Simulation summary

uncovered (0001) face of ruthenium, C atom (in C9H15Pt; bonded to 3 C and Pt) of the adsorbed product of the step Pt(MeCp)Me3 → C9H15Pt* + H* (Pt(MeCp)Me3 dissociates at a C-H bond of the ring's methyl), adsorbate coverage of 0.99 per nm² | r2SCAN on r2SCAN+rVV10 geometries (remark: the product may have lower forms) | ground-state Bader charge of C: -0.13 e | C Bader charge (core-hole state, incl. hole charge): -1.17 e | adsorbate Bader electron gain in the core-hole state (overstates charge transfer): 0.81
p(2×1)-O/Mo(110) (0.5 ML, threefold hollow), C atom (in C8H8O2Ru; bonded to O and Ru) of reacted tricarbonyl(1,3-cyclohexadiene)ruthenium (split into C8H8O2Ru (on Mo and O) and CO (on Mo)), adsorbate coverage of 0.89 per nm² | r2SCAN on r2SCAN+rVV10 geometries (remark: other products may be lower) | ground-state Bader charge of C: 0.96 e | C Bader charge (core-hole state, incl. hole charge): 0.30 e | adsorbate Bader electron gain in the core-hole state (overstates charge transfer): 0.91
OH-terminated α-cristobalite SiO2(101) bearing 4.9 single Si–OH groups per square nanometer, C atom (in a molecule with no bond to the surface; bonded to H, O and C) of intact adsorbed butanal, adsorbate coverage of 0.61 per nm² | r2SCAN on r2SCAN+rVV10 geometries (remark: at best metastable, as a reacted form is lower) | ground-state Bader charge of C: 0.97 e
bare Ir(111), C atom (in C3H9AlN; bonded to 3 H and N; one of 3 alike) of reacted AlH3(NMe3) (split into C3H9AlN (on Ir) and 3 × H (on Ir)), coverage 0.98 per nm² | r2SCAN on r2SCAN+rVV10 geometries (remark: other products may be lower; the hole is probably overscreened in this small cell; a charge-transfer final state, so the main line may lie higher) | C Bader charge (core-hole state, incl. hole charge): -0.84 e | adsorbate Bader electron gain in the core-hole state (overstates charge transfer): 0.59
bare monoclinic-phase HfO2 (-111) substrate, C atom (in C2H6N; bonded to 3 H and N; C-N 1.47 Å) of the adsorbed product of the step SiMe3(NMe2) → SiMe3* + NMe2*, adsorbate coverage of 0.76 per nm² | r2SCAN on r2SCAN+rVV10 geometries (remark: the product may have lower forms) | ground-state Bader charge of C: 0.28 e | C Bader charge (core-hole state, incl. hole charge): -0.78 e | adsorbate Bader electron gain in the core-hole state (overstates charge transfer): 0.20
uncovered (111) face of rhodium, C atom (in C4H10AlO; bonded to H, O and 2 C) of reacted AlMe2(OiPr) (split into C4H10AlO (on Rh) and CH3 (on Rh)), adsorbate coverage of 1.01 per nm² | r2SCAN on r2SCAN+rVV10 geometries (remark: other products may be lower) | ground-state Bader charge of C: 0.51 e | C Bader charge (core-hole state, incl. hole charge): -0.56 e | adsorbate Bader electron gain in the core-hole state (overstates charge transfer): 0.50
non-crystalline InGaZnO4 carrying 6.9 OH per nm² of surface, C atom (bonded to 2 F, and to O and Ga of the surface) of intact adsorbed CF2, adsorbate coverage of 0.86 per nm² | r2SCAN on r2SCAN+rVV10 geometries (remark: one small patch, and a learned potential made the glass; the surface is metastable, as it has a lower form; a bond of the surface opens) | ground-state Bader charge of C: 1.40 e | C Bader charge (core-hole state, incl. hole charge): 0.65 e | adsorbate Bader electron gain in the core-hole state (overstates charge transfer): 0.97
bare TiN(100), C atom (in C6H18N3Sn; bonded to 3 H and N; one of 6 alike) of reacted Sn(NMe2)4 (split into C6H18N3Sn (on Ti) and C2H6N (on Ti)), coverage 0.86 per nm² | r2SCAN on r2SCAN+rVV10 geometries (remark: other products may be lower; the hole is probably overscreened in this small cell) | C Bader charge (core-hole state, incl. hole charge): -0.84 e | adsorbate Bader electron gain in the core-hole state (overstates charge transfer): 0.48
Si (silicon) (P63/mmc, No. 194), C on Si's site at the I3 (T2) stacking fault on (0001), net charge 0 e | r2SCAN (VASP) | net atomic charge of C from Bader analysis, site nearest the fault plane: -2.4 e | d_min(C–Si) at the site closest to the fault plane: 2.007 Å | off-center displacement of C at the site closest to the fault plane: 0.01 Å | net atomic charge of C from Bader analysis, far from the fault: -2.4 e | shortest C–Si bond length far from the fault: 2.006 Å | C off-site displacement (far from the fault plane): 0.01 Å
gaseous tris(isopropylcyclopentadienyl)lanthanum (La(iPrCp)3), C atom (bonded to H, 2 C and La; C-C 1.41 Å, C-La 2.85 Å; one of 6 alike), isolated-molecule calculation | r2SCAN on r2SCAN+rVV10 geometries | ground-state Bader charge of C: -0.12 e | C Bader charge (core-hole state, incl. hole charge): -1.26 e | range of initial-state C 1s core-level shifts among like atoms (max − min): 0.09 eV
bare CoSi2(111), ending in a Si-Co-Si trilayer, C atom (bonded to 3 H and N; C-N 1.45 Å; one of 2 alike) of intact adsorbed Ta(NMe2)5, coverage 0.91 per nm² | r2SCAN on r2SCAN+rVV10 geometries (remark: at best metastable, as a reacted form is lower; the hole is probably overscreened in this small cell; a charge-transfer final state, so the main line may lie higher) | C Bader charge (core-hole state, incl. hole charge): -0.80 e | adsorbate Bader electron gain in the core-hole state (overstates charge transfer): 0.68
Au (gold) (Fm-3m, No. 225), interstitial C at the intrinsic stacking fault on (111) | r2SCAN (VASP) | Bader charge on C at the most stable fault site: -0.5 e | distance from C to its nearest Au neighbour at the most energetically favourable site in the fault: 2.192 Å | net atomic charge of C from Bader analysis, far from the fault: -0.3 e | shortest C–Au bond length far from the fault: 2.032 Å | relaxation volume far from the fault: 13.8 Å^3
4H-silicon carbide, C_i–P_Si complex, 4H polytype, charge -1, on the Si site with 4 C at 1.89 to 1.90 Å, atom: C with 1 C at 1.46 Å, 1 P at 1.62 Å and 2 Si at 1.93 to 2.08 Å, part of the defect | r²SCAN | ground-state Bader charge of C: -1.82 e
gaseous tris(dimethylamino)silane (SiH(NMe2)3), C atom (bonded to 3 H and N; one of 6 alike), isolated-molecule calculation | r2SCAN on r2SCAN+rVV10 geometries | ground-state Bader charge of C: 0.52 e | C Bader charge (core-hole state, incl. hole charge): -0.74 e | range of initial-state C 1s core-level shifts among like atoms (max − min): 0.09 eV
clean (0001) face of Al2O3 in the alpha phase, C atom (bonded to 3 H and Si; C-Si 1.85 Å) of intact adsorbed SiMe2(NMe2)2, adsorbate coverage of 0.73 per nm² | r2SCAN on r2SCAN+rVV10 geometries (remark: at best metastable, as a reacted form is lower) | ground-state Bader charge of C: -0.80 e | C Bader charge (core-hole state, incl. hole charge): -1.46 e | adsorbate Bader electron gain in the core-hole state (overstates charge transfer): 0.09
bare W(110), C atom (bonded to H and 2 C, and to W of the surface) of intact adsorbed acetylacetone (enol), coverage 0.88 per nm² | r2SCAN on r2SCAN+rVV10 geometries | ground-state Bader charge of C: -0.24 e | C Bader charge (core-hole state, incl. hole charge): -1.27 e | adsorbate Bader electron gain in the core-hole state (overstates charge transfer): 0.83
clean (110) surface of RuAl, C atom (bonded to H, 2 C and Ru; one of 3 alike) of intact adsorbed (2,4-dimethylpentadienyl)(ethylcyclopentadienyl)ruthenium, adsorbate coverage of 1.00 per nm² | r2SCAN on r2SCAN+rVV10 geometries (remark: partly dissociated, with a bond stretched by over 18%) | ground-state Bader charge of C: -0.12 e | C Bader charge (core-hole state, incl. hole charge): -1.19 e | adsorbate Bader electron gain in the core-hole state (overstates charge transfer): 0.92 | range of initial-state C 1s core-level shifts among like atoms (max − min): 0.20 eV
bare C54-TiSi2(001), C atom (bonded to 3 H and C) of intact adsorbed EtOH, coverage 0.64 per nm² | r2SCAN on r2SCAN+rVV10 geometries (remark: the thin slab distorts; the surface is metastable, as it has a lower form) | ground-state Bader charge of C: 0.04 e
hydroxylated monoclinic ZrO2(-111), with 4.5 bridging OH per nm², C atom (bonded to 3 H and O) of intact adsorbed MeOH, coverage 0.75 per nm² | r2SCAN on r2SCAN+rVV10 geometries (remark: a bond of the surface opens) | ground-state Bader charge of C: 0.45 e | C Bader charge (core-hole state, incl. hole charge): -0.61 e | adsorbate Bader electron gain in the core-hole state (overstates charge transfer): 0.17
clean (110) surface of NiAl, C atom (bonded to 3 H and Al; one of 2 alike) of intact adsorbed AlMe2Cl, adsorbate coverage of 1.08 per nm² | r2SCAN on r2SCAN+rVV10 geometries | ground-state Bader charge of C: -0.72 e | C Bader charge (core-hole state, incl. hole charge): -1.38 e | adsorbate Bader electron gain in the core-hole state (overstates charge transfer): 0.37 | range of initial-state C 1s core-level shifts among like atoms (max − min): 0.09 eV
TiN(001)/m-ZrO2(010)/TiN(001) stack with 5.5 extra O atoms per nm², added C atom (bonded to 1 N at 1.34 Å, 2 Ti at 1.94 to 2.11 Å and 1 Zr at 2.38 Å; 0.8 Å outside the electrode's outer plane) at C on O's site (0.8 Å outside the electrode's outer plane) in a stack | r²SCAN (remark: one small model of the interface; includes a wider rearrangement of the stack; atoms move off their sites) | ground-state Bader charge of C: -0.36 e
bare AlN(10-10), C atom (bonded to 2 C and N) of intact adsorbed aniline, coverage 1.08 per nm² | r2SCAN on r2SCAN+rVV10 geometries (remark: less sure, as electrons probably drifted into a level that the hole pulls down) | C Bader charge (core-hole state, incl. hole charge): -0.89 e | adsorbate Bader electron gain in the core-hole state (overstates charge transfer): 0.24